Computed values

According to r2SCAN+rVV10, AuGeTe4 [#12] has a band centre from the Fermi level (filled shells, Te 5s) of -11.55 eV, an electrons per atom (filled shells, Te 5p) of 4.1 and a band centre from the Fermi level (filled shells, Te 5p) of -3.33 eV.
At the r²SCAN level, Y4SiAsS2 [P2/m] shows a band centre from the Fermi level (filled shells, As 4p) of -3.07 eV, an electrons per atom (filled shells, S 3p) of 4.7 and a band centre from the Fermi level (filled shells, S 3p) of -4.95 eV.
According to r2SCAN+rVV10, La6PSb2Te3 [#12] has a band centre from the Fermi level (filled shells, Te 5p) of -3.67 eV.
At the r2SCAN+rVV10 level, AsP2Sb3Th6 [#12] shows a band centre from the Fermi level (filled shells, P 3p) of -3.44 eV.
At the r2SCAN+rVV10 level, Bi3La6SeTe2 [#12] shows a band centre from the Fermi level (filled shells, Se 4p) of -4.31 eV.
According to r²SCAN, CCo2GeNp [#63] has a band centre from the Fermi level (filled shells, Ge 4s) of -9.41 eV, an electrons per atom (filled shells, Ge 4p) of 2.9, a band centre from the Fermi level (filled shells, Ge 4p) of -3.60 eV, an electrons per atom (filled shells, C 2p) of 3.0 and a band centre from the Fermi level (filled shells, C 2p) of -4.18 eV.
At the r²SCAN level, MnSn2S4 [Imma] shows a band centre from the Fermi level (filled shells, S 3p) of -3.68 eV.
According to r2SCAN+rVV10, Ba2CuZrS5 [Cmc21] has a band centre from the Fermi level (filled shells, S 3p) of -2.36 eV.